First-principles data

Calculations on a complex of a Lu-on-Hf substitution and a Nb-on-Hf substitution in baddeleyite-type hafnia (charge +1, spin 1/2, about C1 symmetry, nucleus: Lu with 7 O at 2.15 to 2.33 Å, part of the defect, 2.33 Å from the atom with the most spin) with HSE (remark: the isotropic part lacks core polarization) yield a principal hyperfine value of Lu-175, smallest in magnitude of -21.3 MHz, a principal ¹⁷⁵Lu hyperfine value (middle in size) of -22.4 MHz and a principal ¹⁷⁵Lu hyperfine value (largest in size) of -24.4 MHz.